First-principles data

cyclo[C(CH2CH3)(SiCl)CHCHCHCH](ads) on CoSi2(111), Si-terminated by r2SCAN+rVV10//rev-vdW-DF2 (remark: the same calculation in rev-vdW-DF2 missed its lab check) -> formation energy w.r.t. CH4(g) + SiH4(g) + HCl(g) + H2(g) 5.67 eV
AlCl3 adsorbed on amorphous Si2N2O with 1.7 NH2, 3.4 OH and 3.4 NH per nm², coverage 0.85 per nm², intact by rev-vdW-DF2//r2SCAN+rVV10 (remark: not checked against measurements; one small patch, and a learned potential made the glass; counts from the monomer, though the vapour can be largely dimers; the surface is metastable, as it has a lower form; a bond of the surface opens) -> Ead (negative values indicate attraction to the surface) -2.13 eV
Ni vacancy on Ni/Si-terminated δ-Ni2Si(001), ideal surface with the energetically preferred termination by r2SCAN (remark: not checked against measurements; a lower form of the defect may exist; this ideal face wouldn't be stable in equilibrium) -> Vineyard prefactor for hopping along [010] 1.3 THz, magnitude of the imaginary frequency at the saddle point, along [010] 0.8 THz
wurtzite GaN doped with 4.17% Dy on the cation sites, fully relaxed, single Ga46Dy2N48 SQS, single domain by PBEsol (remark: the same calculation in r2SCAN+rVV10 missed its lab check) -> piezoelectric tensor component d33 3.4 pm/V, piezoelectric tensor component d31 -1.7 pm/V, piezoelectric tensor component d15 -3.6 pm/V, effective d33,f of a film clamped by its substrate, along c 2.42 pm/V
silicon, Hf in an interstitial position, charge +1, spin 3/2, about Td symmetry, nucleus: Si with 4 Si at 2.32 to 2.35 Å, 4.84 Å from the atom with the most spin, mean of 4 alike by HSE06 (remark: the isotropic part lacks core polarization) -> isotropic part of the ²⁹Si hyperfine tensor -8.55 MHz, ²⁹Si anisotropic hyperfine parameter b (with A∥ = a + 2b) -0.28 MHz
Si-terminated HfSi(210) slab with CH3CH2CH2CH adsorbed (bulk axes b < c < a) by rev-vdW-DF2 -> Bader charge on the adsorbate (net) -1.18 e, work function change upon adsorption at one adsorbate per 1.07 nm² -0.48 eV, harmonic ν_max of the adsorbate 3013 1/cm
AlN(0001) with 0.75 ML NH2 + 0.25 ML NH3 on the surface Al atoms, reaction N-H* + Ru(C6H6)(chd) → N-Ru(chd)(C6H6·H)* (Ru(C6H6)(chd) = (benzene)(1,3-cyclohexadiene)ruthenium), supercell area 1.00 nm², p_gas = 10 Pa by transition-state theory on optB88-vdW//r2SCAN+rVV10 (remark: r2SCAN+rVV10 missed its lab check on sticking probabilities; a higher saddle may lie on the way; a lower path may exist; the polar slab has an unscreened field; the product can fall back, so it assumes a further step that takes 1 s; with estimated vibrations) -> common logarithm of the net per-site reaction rate in s⁻¹ at 150 °C, competition from other reactions ignored -36.8, common logarithm of the net per-site reaction rate in s⁻¹ at 250 °C, competition from other reactions ignored -32.7, common logarithm of the net per-site reaction rate in s⁻¹ at 350 °C, competition from other reactions ignored -29.9, common logarithm of the net per-site reaction rate in s⁻¹ at 450 °C, competition from other reactions ignored -27.8
ZnInGaO4 (R3m), interstitial N by HSE06 (remark: a lower state may be missing; the host's gap may be too narrow; this method missed its lab check) -> (+3/+2) triple donor level above the valence band 1.04 eV, (+3/+2) triple donor level below the conduction band 1.99 eV, (+2/+1) double donor level above the valence band 1.48 eV, (+2/+1) double donor level below the conduction band 1.56 eV, (+1/0) donor level above the valence band 2.22 eV, (+1/0) donor level below the conduction band 0.82 eV